Simulation summary

SiO2 on Si0.75Ge0.25(110) strained to Si, Si atom (bonded to 2 Si at 2.35 to 2.38 Å and 1 Ge at 2.39 Å; 2.1 Å from the defect's centre; 4.8 Å into the Si0.75Ge0.25 from the interface) at a Si vacancy (charge -2; 4.5 Å into the Si0.75Ge0.25 from the interface) in a stack by PBEsol ΔSCF on HSE06 geometries (remark: atoms' shifts narrowly missed their lab check; one small model of the interface; the frozen core made Si's shifts 12% too large in test molecules) -> Si 2p BE shift (reference: mean line position inside defect-free Si0.75Ge0.25) -0.95 eV, Si 2p initial-state shift with respect to the average binding energy in the interior of the Si0.75Ge0.25 without the defect -0.72 eV, Si 2p core-level shift due to final-state screening, measured from the interior average of the Si0.75Ge0.25 with the defect absent -0.23 eV
fluorine-terminated m-ZrO2(-111) with a F surface density of 18.0 nm⁻², reaction Zr(Me2amd)* + 3 F* → Zr vacancy + ZrF3(Me2amd)(g) (Me2amd = N,N'-dimethylacetamidinate) at a top Zr atom (originally bonded to already come out onto the surface, 6.4 Å from its site, and has 6 F), in a rebuilt form of the surface, 1.33 nm² cell by RPBE//r2SCAN+rVV10 (remark: not checked against measurements; includes a rearrangement of the surface; the surface has many rebuilt forms, and lower ones may exist; the surface is metastable, as it has a lower form) -> energy change on desorption of the etch product 0.31 eV
Ru1 Sc2 Si2 in C2/m, No. 12, r2SCAN structure, axes b < c < a by HSE06 + Boltzmann transport with a constant relaxation time (remark: the same calculation in r2SCAN missed its lab check on Hall coefficients for a constant mean free path; a component's sign depends on the scattering that is assumed; so anisotropic that a polycrystal's value can lie far from the mean) -> orientation-averaged normal Hall coefficient at 295 K (low field, negative for n-type conduction) 14.2 ×10⁻¹⁰ m³/C
CO/W(110), 1.14 nm² cell by r2SCAN+rVV10//rev-vdW-DF2 -> average E_ads at 0.9 adsorbates/nm², negative for exothermic adsorption -2.33 eV, average E_ads at 3.5 adsorbates/nm², negative for exothermic adsorption -2.35 eV, average E_ads at 5.3 adsorbates/nm², negative for exothermic adsorption -2.24 eV, average E_ads at 7.0 adsorbates/nm², negative for exothermic adsorption -2.20 eV, average E_ads at 8.8 adsorbates/nm², negative for exothermic adsorption -2.14 eV, average E_ads at 10.5 adsorbates/nm², negative for exothermic adsorption -2.13 eV
L10 NbIr, r2SCAN structure by DFT-HSE06 (remark: the lattice has imaginary phonons at 295 K in one or more functionals) -> ρ₀λ product along a (constant mean free path approximation) 5.86 ×10⁻¹⁶ Ω m², resistivity–mean free path product for transport along c, constant-λ approximation 6.34 ×10⁻¹⁶ Ω m², ρλ (constant λ, from direction-averaged σ) 6.01 ×10⁻¹⁶ Ω m²
germanium in Fd-3m, No. 227, Ge PKA, bonded to 4 Ge, 144-atom cell at 0 K, kicked along [-1 -0.52 -0.09], 43° from pointing at a bonded neighbour, on a line that passes 1.2 Å from the Ge atom 3.8 Å ahead, one trajectory after a recoil of 17.2 eV by PBEsol on r2SCAN geometries (remark: not checked against measurements) -> excess energy of the relaxed damaged cell over the undamaged cell 4.57 eV
polar orthorhombic (Pca21) HfO2 with Sr on 3.12% of the cation sites and compensating vacancies on 1.56% of the O sites, (001) film at -1% biaxial strain, one quasi-random Hf31SrO63 cell, uniform polarization reversal with oxygen crossing the cation planes, through Pbcm by DFT-r2SCAN (remark: not checked against measurements) -> transition-state energy for polarization switching, relative to the initial polar state 168.2 meV per formula unit, total energy change on polarization reversal with the dopant configuration frozen -0.1 meV per formula unit, switched charge density along c divided by two (P_s) 66.2 μC/cm²
surface reaction CH2C(O)O(ads) + O(ads) → CHC(O)O(ads) + OH(ads) on Rh(111) by harmonic transition-state theory on RPBE//rev-vdW-DF2 -> log10 of the site-normalized forward rate constant in s⁻¹ at unit coverages, 200 °C -4.0, log10 of the site-normalized forward rate constant in s⁻¹ at unit coverages, 300 °C -1.0, log10 of the site-normalized forward rate constant in s⁻¹ at unit coverages, 400 °C 1.1, common logarithm of the rate constant of the back reaction in s⁻¹ per site, at 300 °C and unit coverages 1.1
disilicon dinitride oxide in Cmc2_1, No. 36, pair made of an aluminum-for-silicon substitution and a nitrogen vacancy defect, charge 0, atom: Al with 1 O at 1.67 Å and 2 N at 1.78 Å, part of the defect by DFT-r2SCAN -> QTAIM atomic charge of Al in the ground state 2.39 e
substitutional Ge at the Ru site 4.2 Å below the Ru/Si-terminated (110) surface of CsCl-type RuSi by rev-vdW-DF2 -> height of Ge relative to the top atomic plane of the clean surface -4.10 Å, Ge displacement from the ideal lattice site 0.15 Å, r(Ge–nearest Si) 2.62 Å, r(Ge–nearest Ru) 2.73 Å, Bader charge of the germanium atom 0.01 e, largest shift in a host atom's position 0.20 Å
dried amorphous SiO2, with strained, exposed Si and 1.4 free OH per nm², reaction SiH3Cl → SiH3* + Cl* (opening one of the surface's Si-O bonds), 1.45 nm² cell by optB88-vdW//r2SCAN+rVV10 (remark: not checked against measurements; one patch of a glass that a learned potential made; the slab has a lower form) -> reaction energy before product desorption, relative to the separated reactants -1.41 eV
β-Si3N4 (0001) facet functionalized with NH2 at 6.0/nm² and NH at 6.0/nm², C atom (in C6H18N3Ti; bonded to 3 H and N; one of 6 alike) of the adsorbed product of the step N-H* + Ti(NMe2)4 → N-Ti(NMe2)3* + HNMe2, coverage 0.67 per nm² by PBEsol ΔSCF on r2SCAN+rVV10 geometries (remark: its lab check passed, but had no case like this; the product may have lower forms) -> BE(C 1s) relative to E_vac of the surface prior to adsorption (single-line experimental calibration) 289.89 eV
cubic yttrium oxide in Ia-3, No. 206, zinc interstitial defect by DD-RSH-CAM (remark: a lower state may be missing; a charge may not be stable; the host's gap may be too wide; this method missed its lab check) -> acceptor level (0/−) above E_v 5.97 eV, acceptor level (0/−) below E_c 1.11 eV
cubic gallium antimonide, nitrogen interstitial defect by DFT-HSE06 (remark: an unsure finite-size correction; a lower state may be missing; this method missed its lab check on levels) -> ZPL energy for electron capture by the 0 charge state 0.52 eV, Franck-Condon shift d_FC for capture of an electron by a center of charge 0 0.32 eV, average phonon energy for electron capture in charge state 0 26 meV, lower bound on the Huang–Rhys factor S for electron capture in charge state 0 11.9, classical barrier for nonradiative electron capture in the 0 charge state 0.03 eV
5-layer stack of MoS2 in AbA CaC AbA BcB CbC stacking, sites lettered from the bottom, anions in capitals by r2SCAN+rVV10 (remark: not checked against measurements) -> energy of the valence band top at the Gamma point measured from the vacuum level above -5.561 eV, layer 1 contribution to the VBM (layers counted from the bottom) 2 %, layer 2 contribution to the VBM (layers counted from the bottom) 13 %, layer 3 contribution to the VBM (layers counted from the bottom) 35 %, layer 4 contribution to the VBM (layers counted from the bottom) 39 %, layer 5 contribution to the VBM (layers counted from the bottom) 10 %
gaseous W(PH3), name: (phosphine)tungsten by PBE0-D3(BJ)//ωB97X-D3(BJ) (remark: not checked against measurements; includes a large, rough spin-orbit shift; a ground state's spin is unsure; the neutral has a lower form) -> IP_vert 5.91 eV, IE_ad 5.91 eV